| Compound | Case | Method | Remark | Binary-collision lower limit on the He ion energy needed for the threshold recoil [eV] | Binary-collision lower limit on the Ne ion energy needed for the threshold recoil [eV] | Binary-collision lower limit on the Ar ion energy needed for the threshold recoil [eV] | Binary-collision lower limit on the Kr ion energy needed for the threshold recoil [eV] | Binary-collision lower limit on the Xe ion energy needed for the threshold recoil [eV] | Knock-on threshold (incident electron energy) [keV] |
|---|---|---|---|---|---|---|---|---|---|
| Si<sub>0.5</sub>Ge<sub>0.5</sub>(100)(2×1) with one H at each end of every dimer, after taking up 2.4 × 10¹⁴ HCl/cm² | recoil ejection of H from the surface, outward normal impulse on the hydrogen atom, bound to 1 surface germanium atom and recessed 1.84 Å from the highest atom, 1.22 nm² simulation cell at 0 K | r2SCAN molecular dynamics | not checked against measurements; from the kinematics of one elastic head-on hit from behind, so not a sputtering threshold | 5.03 | 17.9 | 33.7 | 68.9 | 107 | 1.49 |